Computed values

1. Cr1 Ge1 O6 Ti1 in P4$_2$nm: r2SCAN+U Neel temperature 23 K, mean field temperature 29 K, Curie Weiss temperature 8.5 K, magnon bandwidth 12 meV, fastest magnon speed 2.4 km/s, slowest magnon speed 1.9 km/s
2. FeSc2SnO6 in P1: r2SCAN+U Neel temperature 3.3 K, mean field temperature 4.9 K, Curie Weiss temperature -0.24 K, magnon bandwidth 0.87 meV, fastest magnon speed 0.31 km/s, slowest magnon speed 0.07 km/s
3. Ba1 Co1 Cu1 O5 Y1 in P4mm: r2SCAN Neel temperature 487 K, mean field temperature 892 K, Curie Weiss temperature -960 K, magnon bandwidth 491 meV, fastest magnon speed 64 km/s, slowest magnon speed 24 km/s
4. Cu1 Mg1 O6 Se2 in C2/m: r2SCAN+U Neel temperature 10 K, mean field temperature 53 K, Curie Weiss temperature -53 K, magnon bandwidth 27 meV, fastest magnon speed 21 km/s